Calculated properties

Crystal  System  Theory  Remark  Result
Si(111) capped by a monolayer of F, one on each topmost Si  etch step (*Si)3Si• + CF4(g) → (*Si)3SiF + CF3(g) (the dangling bond taking F from CF4), lateral cell area of 1.15 nm²  transition-state theory on r2SCAN+rVV10  this method missed its lab check on barriers; semilocal DFT tends to lower or remove radicals' barriers  log10 of the rate per vacant site in s⁻¹ for barrier crossing from the gas phase, 1 Torr and 25 °C -13.3; log10 of the rate per vacant site in s⁻¹ for barrier crossing from the gas phase, 1 Torr and 250 °C -6.1; log10 of the rate per vacant site in s⁻¹ for barrier crossing from the gas phase, 1 Torr and 600 °C -2.0; base-10 logarithm of the forward rate constant in s⁻¹ at 25 °C, with the adsorbed state as the initial state -5.8; base-10 logarithm of the forward rate constant in s⁻¹ at 250 °C, with the adsorbed state as the initial state 2.2
amorphous SiO2 surface bearing 4.1 OH per square nanometer  etch step (*O)2Si(OH)2 + H2O(g) → (*O)Si(OH)3 + *OH (H2O breaking the Si-O back bond; once the site has reacted with 1 H2O), scission of the 1.63 Å bond at the Si with starting Si-O bonds of 1.62, 1.63, 1.63 and 1.64 Å, in-plane cell area 1.45 nm²  transition-state theory on RPBE//r2SCAN+rVV10  r2SCAN+rVV10 missed its lab check on barriers; a higher saddle may lie on the way; one patch of a glass that a learned potential made; one site of one small amorphous model; the surface is metastable, as it has a lower form  base-10 logarithm of the reaction rate in s⁻¹ per unoccupied site, starting from the gaseous reactant at 1 Torr and 250 °C -11.4; base-10 logarithm of the reaction rate in s⁻¹ per unoccupied site, starting from the gaseous reactant at 1 Torr and 600 °C -6.1; log10 of the forward rate constant (s⁻¹) at 25 °C, starting from the adsorbed reactant -15.4; log10 of the forward rate constant (s⁻¹) at 250 °C, starting from the adsorbed reactant -3.5; log10 of the forward rate constant (s⁻¹) at 600 °C, starting from the adsorbed reactant 2.9
(100)-(2×1) Si0.5Ge0.5 with one H on each dimer atom  etch step (*Ge)2(*SiH)GeH + H2O(g) → (*Ge)(*SiH)GeH(OH) + *GeH (H2O breaking the Ge-Ge back bond), lateral cell area of 1.22 nm²  transition-state theory on ωB97M-V//r2SCAN+rVV10  r2SCAN+rVV10 missed its lab check on barriers; one random arrangement of the alloy  log10 of the rate per vacant site in s⁻¹ for barrier crossing from the gas phase, 1 Torr and 25 °C -23.6; log10 of the rate per vacant site in s⁻¹ for barrier crossing from the gas phase, 1 Torr and 250 °C -12.4; log10 of the rate per vacant site in s⁻¹ for barrier crossing from the gas phase, 1 Torr and 600 °C -6.4; base-10 logarithm of the forward rate constant in s⁻¹ at 25 °C, with the adsorbed state as the initial state -18.1; base-10 logarithm of the forward rate constant in s⁻¹ at 250 °C, with the adsorbed state as the initial state -5.6
otherwise H-passivated Ge(110) surface  reaction NH3(g) → NH2* + H* (dissociative adsorption) at two bonded surface atoms (bare Ge and bare Ge), 1.36 nm² slab cell  transition-state theory on RPBE//r2SCAN+rVV10  r2SCAN+rVV10 missed its lab check on barriers  log₁₀ of the rate of crossing the barrier from the gas, per free site, in s⁻¹, at p = 1 Torr and T = 300 °C -6.4; log₁₀ of the rate of crossing the barrier from the gas, per free site, in s⁻¹, at p = 1 Torr and T = 400 °C -5.1; log₁₀ of the rate of crossing the barrier from the gas, per free site, in s⁻¹, at p = 1 Torr and T = 500 °C -4.2; base-10 logarithm of the rate constant (s⁻¹) at 300 °C, with the adsorbed state as the initial state 0.1; base-10 logarithm of the rate constant (s⁻¹) at 400 °C, with the adsorbed state as the initial state 2.0; base-10 logarithm of the rate constant (s⁻¹) at 500 °C, with the adsorbed state as the initial state 3.4